Computed values

Within r2SCAN meta-GGA, a neutral gallium antisite on the antimony site (Ga_Sb) (next to 3 Al and 1 Ga) in rhombohedral GaAl3As2Sb2 (R3m) (simulation box of 32 atoms) is found to have a mean outward NN displacement Δr around the defect of -0.115 Å and a max. displacement of host atoms of 0.128 Å.

A neutral missing germanium atom (v_Ge) (site 3 of 7) in rhombohedral tin germanide SnGe (R3m) (Ge-rich limit, 42-atom supercell) was studied in PET-OMAD-S (machine-learned potential), where its formation energy equals 1.32 eV.

Within GGA-PBEsol, a neutral missing aluminum atom (v_Al) (site 3 of 4) in tetragonal Sr-Zn-Al compound Sr2Zn3Al5 (P-4m2) (simulation box of 30 atoms) (remark: doubtful) is found to have a density of states within about 0.4 eV of the Fermi energy of 0.390 states/eV per atom.

Within r2SCAN meta-GGA, the (110) facet of monoclinic W3Mo2Ge2Si8 (C2/m) (film 7.8 angstroms in thickness) is found to have an electron work function of 4.52 eV.

The (111) surface of PuRh3 (Pm-3m) (6.8 Å film) was studied in DFT-LDA, where its density of states within about 0.2 eV of the Fermi energy equals 4.035 states/eV per atom.

Within HSE12s, a neutral silver antisite on the aluminum site (Ag_Al) (next to 4 Ag and 8 Al) in monoclinic Ag-Al compound Ag3Al5 (P2/m) (simulation box of 32 atoms) is found to have a density of states within about 0.4 eV of the Fermi energy of 0.276 states/eV per atom.

Within GGA-PBEsol, S substituting for F in Ag2H2OFI (P21) (1 in 4) is found to have a total spin magnetic moment of the cell of 1 μ_B and a max. atomic spin moment m_s of 0.223 μ_B.

Within GFN1-xTB (tight binding), InAl5PAs5 (Cm) is found to have a V/N of 22.3 A^3/atom.

The neutral fluorine self-interstitial (F_i) in hexagonal FrPbCO3F (P-6m2) (28-atom host supercell, chemical potentials taken from the elemental phases) was studied in GGA-PBEsol, where its formation energy equals -0.54 eV.

Within MACE-MPA-0 (machine-learned potential), monoclinic W-Mo compound W4Mo3 (C2/m) is found to have a V/N of 15.9 A^3/atom.

A neutral Sn-on-Mg antisite (site 3 of 5) in Mg12InSn3 (P4/mmm) (32-atom cell) was studied in r2SCAN meta-GGA, where its mean outward NN displacement Δr around the defect equals 0.021 Å and its max. displacement of host atoms equals 0.037 Å.

Within HSE06 hybrid DFT, orthorhombic CuSbSe (Pnma) is found to have a computed widest band gap in the vicinity of the Fermi level of 0.564 eV and a computed energy gap between occupied and unoccupied states of 0.564 eV.

Within MACE-MPA-0 (machine-learned potential), a neutral Zn-on-Pd antisite (next to 4 Cu, 6 Pd and 4 Zn) in Pd3CuZn2 (P4/mmm) (24-atom cell, from the pure elements) is found to have a formation energy of 0.52 eV.

The (100) facet of tetragonal neptunium copper germanide NpCu2Ge2 (I4/mmm) (film 4.0 angstroms in thickness) was studied in HSE06 hybrid DFT (remark: doubtful), where its electron work function equals 4.31 eV.

Within GGA-PBEsol, a neutral germanium antisite on the copper site (Ge_Cu) (site 2 of 2) in orthorhombic lanthanum copper germanide La2Cu3Ge (Fmmm) (36-atom host supercell, chemical potentials taken from the elemental phases) is found to have a formation energy of -1.25 eV.

Within HSE03, tetragonal Ta-Pd-In-Ga compound Ta2Pd18InGa3 (I4/mmm) is found to have a computed band gap of 0.00 eV.

Within r2SCAN+D3(BJ), Ni2SSe3 (C2/m) is found to have a mass per unit volume of 6.226 g/cc, an average distance from each atom to its closest neighbor of 2.309 Å, a cell parameter a of 9.758 Å, a cell length b of 6.982 Å, a cell parameter along the c axis of 7.771 Å and a conventional unit-cell parameter β of 128.9 deg.

Within rVV10, a freestanding sheet of ilmenite-type SnTiO3 (R-3) (2-layer stack) is found to have an electron affinity (EA) of 3.31 eV.

A neutral Sn-on-Au antisite in AuSnSb (F-43m) (24-atom cell, from the pure elements) was studied in r2SCAN+D3(BJ), where its formation energy equals 0.95 eV.

Within HSE06 hybrid DFT, lead incorporated on the germanium sublattice (Pb_Ge) (site 1 of 5) in trigonal Sn5Ge5Si2 (P3m1) (sublattice concentration 1/15) is found to have a computed energy gap between occupied and unoccupied states of 0.152 eV.

Within r2SCAN meta-GGA, a neutral missing selenium atom (v_Se) (site 3 of 3) in monoclinic cadmium tin selenide Cd4SnSe5 (C2/m) (simulation box of 30 atoms) is found to have a density of states within about 0.4 eV of the Fermi energy of 0.160 states/eV per atom.

Within HSE06 hybrid DFT, the (001) facet of orthorhombic Ca-Ni compound Ca2Ni (Cmcm) (film 9.9 angstroms in thickness) (remark: doubtful: it includes the strain energy of another functional's geometry) is found to have a surface energy σ of 0.63 J/m2.

The (100) facet of tetragonal praseodymium cobalt silicide PrCo2Si2 (I4/mmm) (film 5.8 angstroms in thickness) was studied in GGA-PBEsol (remark: doubtful), where its net magnetic moment μ equals 0.42 μB per atom.

The (11-20) facet of trigonal Nb3TiC2Ge2 (P3m1) (film 4.7 angstroms in thickness) was studied in r2SCAN meta-GGA, where its computed band gap equals 0.00 eV.

Within r2SCANh, trigonal Ga2B4As3Sb3 (P3m1) is found to have a computed widest band gap in the vicinity of the Fermi level of 0.919 eV and a computed energy gap between occupied and unoccupied states of 0.919 eV.

Within r2SCAN+SOC, SrLaSi4 (I-4m2) is found to have a density of states within about 0.4 eV of the Fermi energy of 0.293 states/eV per atom.

orthorhombic scandium zinc germanide Sc2Zn3Ge (Fmmm) was studied in PET-MAD-S 1.6 (machine-learned potential), where its E_form equals -0.54 eV/atom.

Silver incorporated on the gold sublattice (Ag_Au) in tetragonal Ca-Au-Bi compound Ca4AuBi3 (P4/mmm) (sublattice concentration 1/4) was studied in GGA-PBEsol (remark: doubtful), where its density of states within about 0.4 eV of the Fermi energy equals 0.342 states/eV per atom.

hexagonal cesium magnesium tribromide (P63/mmc) was studied in HSE06 hybrid DFT, where its cell parameter a equals 7.760 Å, its cell parameter along the c axis equals 6.564 Å, its mass per unit volume equals 3.851 g/cc, its average distance from each atom to its closest neighbor equals 2.916 Å and its minimum nearest-neighbour distance equals 2.675 Å.

Within HSE06 hybrid DFT, tetragonal Cs2SnBr4I2 (I4/mmm) is found to have a V/N of 41.7 A^3/atom.

Within HSE06 hybrid DFT, a thin film exposing the (110) face of gadolinium platinum silicide GdPtSi (ca. 7 Å thick, outermost platinum exchanged for nickel) is found to have a computed band gap of 0.00 eV.

rhombohedral lead tantalum ruthenium oxide Pb2TaRuO6 (R-3) was studied in GGA-PBEsol, where its bulk modulus K equals 197 GPa.